the gas-phase reaction InMe2(CH2SiMe3) → InMe2 + CH2SiMe3
functional: a collision-limit estimate on r²SCAN-D4//PBE0-D3(BJ)
remark: not checked against measurements
upper-limit estimate of log10(k_∞ / s⁻¹) at T = 200 °C: -7.3
upper-limit estimate of log10(k_∞ / s⁻¹) at T = 300 °C: -2.5
upper-limit estimate of log10(k_∞ / s⁻¹) at T = 400 °C: 0.8

the gas-phase reaction TiCl3(OSiMe3) → TiCl3 + OSiMe3
functional: a collision-limit estimate on r²SCAN-D4//PBE0-D3(BJ)
remark: not checked against measurements
upper-limit estimate of log10(k_∞ / s⁻¹) at T = 200 °C: -34.1
upper-limit estimate of log10(k_∞ / s⁻¹) at T = 300 °C: -24.9
upper-limit estimate of log10(k_∞ / s⁻¹) at T = 400 °C: -18.4

gas-phase reaction SbMe2(SiH3) → SbMe2 + SiH3
functional: a collision-limit estimate on CCSD(T)//PBE0-D3(BJ)
remark: not checked against measurements
upper-limit estimate of log10(k_∞ / s⁻¹) at T = 200 °C: -8.6
upper-limit estimate of log10(k_∞ / s⁻¹) at T = 300 °C: -4.0
upper-limit estimate of log10(k_∞ / s⁻¹) at T = 400 °C: -0.8

gas-phase reaction Pd(thd)2 → Pd(thd) + thd, thd: 2,2,6,6-tetramethyl-3,5-heptanedionato
functional: a collision-limit estimate on r²SCAN-D4//PBE0-D3(BJ)
remark: not checked against measurements
upper-limit estimate of log10(k_∞ / s⁻¹) at T = 200 °C: -19.0
upper-limit estimate of log10(k_∞ / s⁻¹) at T = 300 °C: -11.6
upper-limit estimate of log10(k_∞ / s⁻¹) at T = 400 °C: -6.4

gas-phase reaction TaCl3(NH2)2 → TaCl3(NH2) + NH2
functional: a collision-limit estimate on PBE0-D3(BJ)
remark: not checked against measurements
upper-limit estimate of log10(k_∞ / s⁻¹) at T = 200 °C: -18.8
upper-limit estimate of log10(k_∞ / s⁻¹) at T = 300 °C: -12.3
upper-limit estimate of log10(k_∞ / s⁻¹) at T = 400 °C: -7.7

gas-phase reaction PMe2 → PMe + Me
functional: a collision-limit estimate on CCSD(T)//PBE0-D3(BJ)
remark: not checked against measurements
upper-limit estimate of log10(k_∞ / s⁻¹) at T = 200 °C: -13.0
upper-limit estimate of log10(k_∞ / s⁻¹) at T = 300 °C: -7.6
upper-limit estimate of log10(k_∞ / s⁻¹) at T = 400 °C: -3.9

gas-phase reaction Mo(SiH3)F5 → MoF5 + SiH3
functional: a collision-limit estimate on ωB97M(2)//PBE0-D3(BJ)
remark: not checked against measurements
upper-limit estimate of log10(k_∞ / s⁻¹) at T = 200 °C: 7.5
upper-limit estimate of log10(k_∞ / s⁻¹) at T = 300 °C: 9.4
upper-limit estimate of log10(k_∞ / s⁻¹) at T = 400 °C: 10.8

the gas-phase reaction SnH2(AsH3) → SnH2 + AsH3
functional: a collision-limit estimate on r²SCAN-D4//PBE0-D3(BJ)
remark: not checked against measurements
upper-limit estimate of log10(k_∞ / s⁻¹) at T = 200 °C: 9.5
upper-limit estimate of log10(k_∞ / s⁻¹) at T = 300 °C: 10.6
upper-limit estimate of log10(k_∞ / s⁻¹) at T = 400 °C: 11.4

gas-phase reaction HfCp(NMe2)3 → HfCp(NMe2)2 + NMe2
functional: a collision-limit estimate on ωB97M-V//PBE0-D3(BJ)
remark: not checked against measurements
upper-limit estimate of log10(k_∞ / s⁻¹) at T = 200 °C: -21.3
upper-limit estimate of log10(k_∞ / s⁻¹) at T = 300 °C: -14.1
upper-limit estimate of log10(k_∞ / s⁻¹) at T = 400 °C: -9.1

gas-phase reaction Ir(CO)3(NO) → Ir(CO)2(NO) + CO
functional: a collision-limit estimate on CCSD(T)//PBE0-D3(BJ)
remark: not checked against measurements
upper-limit estimate of log10(k_∞ / s⁻¹) at T = 200 °C: 6.0
upper-limit estimate of log10(k_∞ / s⁻¹) at T = 300 °C: 8.2
upper-limit estimate of log10(k_∞ / s⁻¹) at T = 400 °C: 9.7

the gas-phase reaction GaCl2I → GaCl2 + I
functional: a collision-limit estimate on ωB97M(2)//PBE0-D3(BJ)
remark: not checked against measurements
upper-limit estimate of log10(k_∞ / s⁻¹) at T = 200 °C: -14.8
upper-limit estimate of log10(k_∞ / s⁻¹) at T = 300 °C: -9.3
upper-limit estimate of log10(k_∞ / s⁻¹) at T = 400 °C: -5.5

gas-phase reaction TiCl2(OiPr)2 → TiCl(OiPr)2 + Cl
functional: a collision-limit estimate on CCSD(T)//PBE0-D3(BJ)
remark: not checked against measurements
upper-limit estimate of log10(k_∞ / s⁻¹) at T = 200 °C: -27.5
upper-limit estimate of log10(k_∞ / s⁻¹) at T = 300 °C: -19.7
upper-limit estimate of log10(k_∞ / s⁻¹) at T = 400 °C: -14.2

gas-phase reaction Ge(NCO)4 → Ge(NCO)3 + NCO
functional: a collision-limit estimate on ωB97M-V//PBE0-D3(BJ)
remark: not checked against measurements
upper-limit estimate of log10(k_∞ / s⁻¹) at T = 200 °C: -24.3
upper-limit estimate of log10(k_∞ / s⁻¹) at T = 300 °C: -16.6
upper-limit estimate of log10(k_∞ / s⁻¹) at T = 400 °C: -11.2

the gas-phase reaction In(C5Me5) → In + C5Me5
functional: a collision-limit estimate on r²SCAN-D4//PBE0-D3(BJ)
remark: not checked against measurements; spin-orbit coupling is treated only roughly
upper-limit estimate of log10(k_∞ / s⁻¹) at T = 200 °C: -11.0
upper-limit estimate of log10(k_∞ / s⁻¹) at T = 300 °C: -6.0
upper-limit estimate of log10(k_∞ / s⁻¹) at T = 400 °C: -2.5

gas-phase reaction InBr3(NH2Me) → InBr3 + MeNH2
functional: a collision-limit estimate on ωB97M(2)//PBE0-D3(BJ)
remark: not checked against measurements
upper-limit estimate of log10(k_∞ / s⁻¹) at T = 200 °C: 3.5
upper-limit estimate of log10(k_∞ / s⁻¹) at T = 300 °C: 6.0
upper-limit estimate of log10(k_∞ / s⁻¹) at T = 400 °C: 7.8

gas-phase reaction YCl3(NH2Me) → YCl3 + MeNH2
functional: a collision-limit estimate on PBE0-D3(BJ)
remark: not checked against measurements
upper-limit estimate of log10(k_∞ / s⁻¹) at T = 200 °C: 0.7
upper-limit estimate of log10(k_∞ / s⁻¹) at T = 300 °C: 3.7
upper-limit estimate of log10(k_∞ / s⁻¹) at T = 400 °C: 5.8

gas-phase reaction SiF3(NEt2) → SiF2(NEt2) + F
functional: a collision-limit estimate on ωB97M(2)//PBE0-D3(BJ)
remark: not checked against measurements
upper-limit estimate of log10(k_∞ / s⁻¹) at T = 200 °C: -57.0
upper-limit estimate of log10(k_∞ / s⁻¹) at T = 300 °C: -44.0
upper-limit estimate of log10(k_∞ / s⁻¹) at T = 400 °C: -34.8

gas-phase reaction [BH2Br]2 → 2 BH2Br
functional: a collision-limit estimate on r²SCAN-D4//PBE0-D3(BJ)
remark: not checked against measurements
upper-limit estimate of log10(k_∞ / s⁻¹) at T = 200 °C: 6.4
upper-limit estimate of log10(k_∞ / s⁻¹) at T = 300 °C: 8.5
upper-limit estimate of log10(k_∞ / s⁻¹) at T = 400 °C: 9.9

gas-phase reaction GeMe3(NEt2) → GeMe2(NEt2) + Me
functional: a collision-limit estimate on ωB97M(2)//PBE0-D3(BJ)
remark: not checked against measurements
upper-limit estimate of log10(k_∞ / s⁻¹) at T = 200 °C: -17.6
upper-limit estimate of log10(k_∞ / s⁻¹) at T = 300 °C: -11.3
upper-limit estimate of log10(k_∞ / s⁻¹) at T = 400 °C: -6.9

gas-phase reaction ZrCl4(OH2) → ZrCl4 + H2O
functional: a collision-limit estimate on PBE0-D3(BJ)
remark: not checked against measurements
upper-limit estimate of log10(k_∞ / s⁻¹) at T = 200 °C: 9.9
upper-limit estimate of log10(k_∞ / s⁻¹) at T = 300 °C: 10.9
upper-limit estimate of log10(k_∞ / s⁻¹) at T = 400 °C: 11.6

gas-phase reaction Zr(nBu)Cl3 → ZrCl3 + nBu
functional: a collision-limit estimate on r²SCAN-D4//PBE0-D3(BJ)
remark: not checked against measurements
upper-limit estimate of log10(k_∞ / s⁻¹) at T = 200 °C: -9.7
upper-limit estimate of log10(k_∞ / s⁻¹) at T = 300 °C: -4.6
upper-limit estimate of log10(k_∞ / s⁻¹) at T = 400 °C: -1.0

gas-phase reaction SbMe2(SMe) → SbMe2 + SMe
functional: a collision-limit estimate on ωB97M-V//PBE0-D3(BJ)
remark: not checked against measurements
upper-limit estimate of log10(k_∞ / s⁻¹) at T = 200 °C: -9.2
upper-limit estimate of log10(k_∞ / s⁻¹) at T = 300 °C: -4.4
upper-limit estimate of log10(k_∞ / s⁻¹) at T = 400 °C: -1.1

gas-phase reaction ZnMe(NMe2) → ZnMe + NMe2
functional: a collision-limit estimate on ωB97M-V//PBE0-D3(BJ)
remark: not checked against measurements
upper-limit estimate of log10(k_∞ / s⁻¹) at T = 200 °C: -13.4
upper-limit estimate of log10(k_∞ / s⁻¹) at T = 300 °C: -7.8
upper-limit estimate of log10(k_∞ / s⁻¹) at T = 400 °C: -3.9

the gas-phase reaction AlH2Me → AlH2 + Me
functional: a collision-limit estimate on r²SCAN-D4//PBE0-D3(BJ)
remark: not checked against measurements
upper-limit estimate of log10(k_∞ / s⁻¹) at T = 200 °C: -17.4
upper-limit estimate of log10(k_∞ / s⁻¹) at T = 300 °C: -11.2
upper-limit estimate of log10(k_∞ / s⁻¹) at T = 400 °C: -6.9

gas-phase reaction Sn(CH2tBu)Cl3 → SnCl3 + CH2tBu
functional: a collision-limit estimate on PBE0-D3(BJ)
remark: not checked against measurements
upper-limit estimate of log10(k_∞ / s⁻¹) at T = 200 °C: -9.7
upper-limit estimate of log10(k_∞ / s⁻¹) at T = 300 °C: -4.4
upper-limit estimate of log10(k_∞ / s⁻¹) at T = 400 °C: -0.7

gas-phase reaction CCl4 → CCl3 + Cl
functional: a collision-limit estimate on r²SCAN-D4//PBE0-D3(BJ)
remark: not checked against measurements
upper-limit estimate of log10(k_∞ / s⁻¹) at T = 200 °C: -11.1
upper-limit estimate of log10(k_∞ / s⁻¹) at T = 300 °C: -6.1
upper-limit estimate of log10(k_∞ / s⁻¹) at T = 400 °C: -2.5

gas-phase reaction [Mo(OMe)4]2 → 2 Mo(OMe)4
functional: a collision-limit estimate on ωB97M-V//PBE0-D3(BJ)
remark: not checked against measurements; spin-contaminated; a ground state's spin is unsure
upper-limit estimate of log10(k_∞ / s⁻¹) at T = 200 °C: -1.3
upper-limit estimate of log10(k_∞ / s⁻¹) at T = 300 °C: 2.2
upper-limit estimate of log10(k_∞ / s⁻¹) at T = 400 °C: 4.5

gas-phase reaction NF2Cl → NF2 + Cl
functional: a collision-limit estimate on ωB97M(2)//PBE0-D3(BJ)
remark: not checked against measurements
upper-limit estimate of log10(k_∞ / s⁻¹) at T = 200 °C: 0.9
upper-limit estimate of log10(k_∞ / s⁻¹) at T = 300 °C: 3.7
upper-limit estimate of log10(k_∞ / s⁻¹) at T = 400 °C: 5.6

gas-phase reaction Ru(CO)4(CNMe) → Ru(CO)4 + CNMe, CNMe: methyl isocyanide
functional: a collision-limit estimate on CCSD(T)//PBE0-D3(BJ)
remark: not checked against measurements
upper-limit estimate of log10(k_∞ / s⁻¹) at T = 200 °C: 0.8
upper-limit estimate of log10(k_∞ / s⁻¹) at T = 300 °C: 3.8
upper-limit estimate of log10(k_∞ / s⁻¹) at T = 400 °C: 5.9

gas-phase reaction HfCl(NMe2)3 → HfCl(NMe2)2 + NMe2
functional: a collision-limit estimate on PBE0-D3(BJ)
remark: not checked against measurements
upper-limit estimate of log10(k_∞ / s⁻¹) at T = 200 °C: -22.2
upper-limit estimate of log10(k_∞ / s⁻¹) at T = 300 °C: -14.8
upper-limit estimate of log10(k_∞ / s⁻¹) at T = 400 °C: -9.6

gas-phase reaction Zr(iBu)Cl3 → ZrCl3 + iBu
functional: a collision-limit estimate on ωB97M(2)//PBE0-D3(BJ)
remark: not checked against measurements
upper-limit estimate of log10(k_∞ / s⁻¹) at T = 200 °C: -11.8
upper-limit estimate of log10(k_∞ / s⁻¹) at T = 300 °C: -6.3
upper-limit estimate of log10(k_∞ / s⁻¹) at T = 400 °C: -2.4

gas-phase reaction Ga(NMe2)(OH)2 → Ga(OH)2 + NMe2
functional: a collision-limit estimate on r²SCAN-D4//PBE0-D3(BJ)
remark: not checked against measurements
upper-limit estimate of log10(k_∞ / s⁻¹) at T = 200 °C: -11.0
upper-limit estimate of log10(k_∞ / s⁻¹) at T = 300 °C: -5.8
upper-limit estimate of log10(k_∞ / s⁻¹) at T = 400 °C: -2.1